Calculated properties

HSE06-D3(BJ)//r²SCAN+rVV10 predicts that the etch step (*Si)(*SiF)2SiF + H2O(g) → (*Si)(*SiF)SiF(OH) + *SiHF (H2O breaking the Si-Si chain bond) on Si(110) with a single fluorine atom chemisorbed on each first-layer silicon atom (1.25 nm² cell) (remark: its k-points omit Γ, so the gap may be too wide) has a computed electronic band gap of the thin slab prior to the step, with surface states included of 2.43 eV, a pre-reaction highest occupied energy level of the slab with respect to vacuum of -7.38 eV, a lowest unoccupied level of the slab relative to the vacuum level before reaction of -4.95 eV, a computed E$_{gap}$ (thin slab, incl. surface states, TS) of 2.24 eV and a computed bandgap of the thin slab with surface states in the adsorbed-product configuration of 2.44 eV.
HSE06-D3(BJ)//r²SCAN+rVV10 gives the etch step (*CH2)SiF2(CH3) + HF(g) + NH3(g) → *CH3 + NH3(g) + SiF3(CH3)(g) (HF breaking the last Si-C back bond, with NH3 as the proton's relay) on α-cristobalite SiO$_2$(101) surface with 4.9 single silanols/nm² (1.63 nm² cell) a computed electronic band gap of the thin slab prior to the step, with surface states included of 7.41 eV, a pre-reaction highest occupied energy level of the slab with respect to vacuum of -8.80 eV, a lowest unoccupied level of the slab relative to the vacuum level before reaction of -1.40 eV, a computed electronic gap of the thin product slab (surface states included, no gas-phase products present) of 7.56 eV, a highest occupied energy level of the slab relative to vacuum after the reaction step and removal of any gaseous product of -8.84 eV and a vacuum-referenced energy of the slab's lowest unoccupied state after reaction and desorption of any volatile product of -1.28 eV.